orthorhombic SnGa2Y5 (space group #69), substitutional In on the Sn site, 1 in every 4 substituted
functional: DFT-r2SCAN
lattice constant a: 11.07 Å
lattice constant b: 11.07 Å
lattice constant c: 13.98 Å
mean distance from the doped site to its 10 nearest neighbours: 3.314 Å
change in volume per atom: 0.274 %